First-principles data

Within r²SCAN, SnBi2PtO6 [R3, rhombohedral] is found to have a density of 9.731 g/cm^3, an average distance from each atom to its closest neighbor of 2.164 Å, an a of 5.852 Å, a cell parameter along the c axis of 14.29 Å and a ⟨dNN⟩ (Bi site, 6-fold coordination) of 2.412 Å.
Within r²SCAN, ordered Ga1.5Al0.5NP [Pm, monoclinic] is found to have a CBM effective mass of 0.19 m₀.
Pd9V7 [I4/mmm, tetragonal] was studied in HISS, where its density of states within about 0.4 eV of the Fermi energy equals 0.536 states/eV per atom.
GaNi2Na [P6_3/mmc, hexagonal] was studied in GGA-PBEsol, where its bulk modulus K equals 47 GPa.
Within r²SCAN, Ge2Sn3C3 [Pm, monoclinic] (-0.75% uniaxial strain parallel to [100]) is found to have a density of states within about 0.2 eV of the Fermi energy of 0.042 states/eV per atom, an elastic strain energy of 0.439 meV per atom and a stress along the uniaxial loading direction (positive for tension) of -0.973 GPa.
Ir7Cr [Fm-3m, cubic] was studied in HSE (remark: without LO-TO splitting), where its maximum zone-center phonon frequency (no LO-TO splitting) equals 234 1/cm.
Within PBEsol+DMFT, CuCoTi [I4mm, tetragonal] (pressurized to 7.5 GPa) is found to have a largest long-lived d-shell local moment in the paramagnetic state of 0.389 Bohr magnetons, a highest instantaneous on-site magnetic moment of the d electrons of 1.621 Bohr magnetons and a mass enhancement m*/m of 1.493.
Within r²SCAN, SnCo2Zr2 [P4/mbm, tetragonal] (+3% uniaxial strain parallel to [001]) is found to have an a of 7.079 Å, a cell parameter along the c axis of 3.372 Å, a density of 8.236 g/cm^3, an average distance from each atom to its closest neighbor of 2.638 Å, a minimum first-shell coordination distance d_min of Zr of 2.643 Å and a longest Zr bond length in the first coordination shell of 2.708 Å.
Within HSE, Cd3SnS4 [Pm, monoclinic] is found to have an onset energy of strong light absorption (abs. coeff. 10/μm) of 2.815 eV, a reflectance (589 nm) of 21.58 %, a refractive index at a wavelength of 589 nm of 2.735, an extinction coefficient k at 589 nm of 0.009, a refractive index at a wavelength of 193 nm of 2.254 and an extinction coefficient k at 193 nm of 1.578.
C7H5NO5 [P-1, triclinic] (under biaxial strain of -1.5% in the (001) plane) was studied in rVV10, where its calculated band gap equals 2.24 eV.
SnTi [P6_3/mmc, hexagonal] was studied in vdW-DF-cx, where its calculated band gap equals 0.00 eV.
Within r²SCAN, ordered Ga0.5In0.5Sb0.5As0.5 [Pmm2, orthorhombic] is found to have a calculated band gap of 0.00 eV.